r2SCAN gives Sr$_6$Mg$_{23}$Zn (Fm$\bar{3}$m) a density of 2.29 g/cm³, an energy above competing phases of 16 meV/atom, a cohesive energy of 1.79 eV/atom and a states at Fermi level of 0.52 per eV per atom.
r²SCAN+rVV10 gives KSbP2S6 (P21) a density of 2.82 g/cm³, an energy above competing phases of -28 meV/atom and a cohesive energy of 3.51 eV/atom.
When GaF3 (R-3c) is measured, the density is 4.47 g/cm³ (trigonal, heated in F2 at 630 C) and the cohesive energy is 4.35 eV per atom (heats of formation). r2SCAN gives rhombohedral GaF$_3$ a density of 4.56 g/cm³ and a cohesive energy of 4.27 eV/atom.
r²SCAN+U gives Ni$_{11}$Ge$_2$O$_{16}$ (P$\bar{1}$) a density of 6.17 g/cm³ and an energy above competing phases of 19 meV/atom.
Measurements on CaB2O4 (Pbcn) find a density of 2.702 g/cm³ (I). r2SCAN predicts that CaB$_2$O$_4$-I has a density of 2.72 g/cm³ and a cohesive energy of 6.58 eV/atom.
r2SCAN predicts that CsPtIrTe$_3$ (C2/m) has a density of 7.96 g/cm³, an energy above competing phases of 137 meV/atom, a cohesive energy of 3.88 eV/atom and a states at Fermi level of 0.28 per eV per atom.
In experiments on LiGe (I41/a), the density is 3.75 g/cm³. r2SCAN predicts that LiGe (P4/mmm) has a density of 4.27 g/cm³, an energy above competing phases of 47 meV/atom, a cohesive energy of 2.98 eV/atom and a states at Fermi level of 0.27 per eV per atom.
Experimentally, InPO4 (Cmcm) has a density of 4.9 g/cm³. r2SCAN predicts that CrVO4-type InPO$_4$ has a density of 4.78 g/cm³, an energy above competing phases of -60 meV/atom and a cohesive energy of 5.11 eV/atom.
r2SCAN predicts that TaNb6Al (I4/mmm) has a density of 8.94 g/cm³, an energy above competing phases of 41 meV/atom, a cohesive energy of 6.33 eV/atom and a states at Fermi level of 1.07 per eV per atom.
r²SCAN+rVV10 gives PdAu$_2$SiSe$_4$ (Ibam) a density of 7.29 g/cm³ and a cohesive energy of 3.75 eV/atom.
r²SCAN+rVV10 gives NbRhGe (P-62m) a density of 9.70 g/cm³, an energy above competing phases of 81 meV/atom, a cohesive energy of 6.16 eV/atom and a states at Fermi level of 0.52 per eV per atom.
r²SCAN+rVV10 predicts that NF$_3$ (I23) has a density of 1.80 g/cm³, an energy above competing phases of 22 meV/atom and a cohesive energy of 2.42 eV/atom.
r2SCAN predicts that Bi$_2$Te (P$\bar{3}$m1) has a density of 8.33 g/cm³, an energy above competing phases of 5 meV/atom, a cohesive energy of 2.43 eV/atom and a states at Fermi level of 0.04 per eV per atom.
r2SCAN predicts that Ag$_2$PbBi (P$\bar{6}$m2) has a density of 10.26 g/cm³, a cohesive energy of 2.63 eV/atom and a states at Fermi level of 0.365 per eV per atom.
r²SCAN+rVV10 gives LiGaGe$_6$ (P6$_1$) a density of 4.85 g/cm³, an energy above competing phases of 60 meV/atom and a cohesive energy of 3.69 eV/atom.
r²SCAN+rVV10 gives AcZnIn (P6$_3$mc) a density of 8.09 g/cm³, an energy above competing phases of -25 meV/atom, a cohesive energy of 3.24 eV/atom and a states at Fermi level of 0.12 per eV per atom.